DFT results

| Crystal | Symmetry | Functional | Remark | E_form [eV/atom] | measured |
|---|---|---|---|---|---|
| cubic PdSi | P213 | r2SCAN | doubtful: it includes the strain energy of another functional's geometry | -0.30 | PdSi (Pnma): formation enthalpy -54 kJ/mol, or -0.28 eV/atom |
| cubic La2O3 | - | r2SCAN+D3(BJ) | - | -3.71 | La2O3 (hexagonal, P-3m1): formation enthalpy -428.7 kcal/mol, or -3.718 eV/atom (298.15 K) |